Computed values

GdY2Zn6Al6 [Fmmm] | DFT-PBEsol | density of states N(E) averaged over approximately EF ± 0.4 eV: 0.351 states/eV per atom | near-EF spin polarization: -23.05 % | Hill shear modulus: 55.12 GPa | Hill-averaged Young's modulus: 136.9 GPa | largest atomic spin magnetic moment: 7.001 μ_B | Poisson's ratio νH in the Hill approximation: 0.242
orthorhombic CoC4N2H4I2 [Cmmm] | SOGGA11 | density of states N(E) averaged over approximately EF ± 0.4 eV: 0.180 states/eV per atom | near-EF spin polarization: 56.15 % | largest atomic spin magnetic moment: 0.857 μ_B
Pt3PdSe8 [R-3m], +3.6% shear strain between [11-20] and [0001] | r²SCAN+D3(BJ) | density of states N(E) averaged over approximately EF ± 0.4 eV: 0.133 states/eV per atom | E_strain: 0.710 meV atom⁻¹ | shear component of the stress tensor: 0.268 GPa
alpha-CrSr2O4 [I4/mmm], moments aligned in the same direction | DFT-PBEsol | density of states N(E) averaged over approximately EF ± 0.4 eV: 0.337 states/eV per atom | near-EF spin polarization: 88.78 % | largest atomic spin magnetic moment: 1.467 μ_B
monoclinic intermetallic Ir4Mn [C2/m], pressurized to 8 GPa | vdW-DF-C09 | density of states N(E) averaged over approximately EF ± 0.4 eV: 0.922 states/eV per atom | largest atomic spin magnetic moment: 1.898 μ_B
trigonal HfTi2Te6 (hafnium titanium telluride) [P-31m], P-31m site ordering, fraction of unlike pairs = 67% | HSE06+D3(BJ) | density of states N(E) averaged over approximately EF ± 0.4 eV: 0.275 states/eV per atom
tetragonal Fe2Cu2Sr3O5S2 [I4/mmm], -2% isotropic strain within the (001) plane | DFT (r2SCAN) | density of states N(E) averaged over approximately EF ± 0.4 eV: 0.205 states/eV per atom | near-EF spin polarization: -47.30 % | largest atomic spin magnetic moment: 3.745 μ_B | E_strain: 8.892 meV atom⁻¹ | direction-averaged in-plane stress σip (positive for tension): -3.888 GPa
trigonal intermetallic Ni3Ag6Sn2Bi [P3m1] | DFT (r2SCAN) | density of states N(E) averaged over approximately EF ± 0.4 eV: 0.415 states/eV per atom